r²SCAN gives a Zn atom (bonded to 4 O; 2.43 Å from the defect) at interstitial H (charge -1; as a hydroxyl; nearest metals Zn at 2.3 Å, Zn at 2.4 Å, In at 3.0 Å, Ga at 3.0 Å and In at 3.0 Å) in InGaZnO₄ quenched into the amorphous state at 270 K ps⁻¹ (remark: such values missed their lab check; a learned potential made the glass; metals trap two of the electrons, and in HSE06 such forms are almost never as stable as charge +1) a C_Q(⁶⁷Zn) of -30.4 MHz and an EFG tensor asymmetry of 0.48.